Ge(100)-(2×1) with one OH and one H coadsorbed on each dimer in a non-alternating arrangement along the row, surface Ge atom (bonded to O and Ge, and to 2 O of the adsorbate; 1.2 Å below the adsorbate-free surface's top heavy atom) beside reacted O3 (split into O (on Ge) and O2 (on Ge)), 0.78 nm⁻² coverage; PBEsol ΔSCF on r²SCAN+rVV10 geometries (remark: a 3p hole stands in for the 3d one; other products may be lower); Ge 3d5/2 binding energy (referenced to the vacuum level of the adsorbate-free surface, calibrated to one measured line): 35.14 eV; ΔEB(Ge 3d5/2) relative to the substrate line: 1.27 eV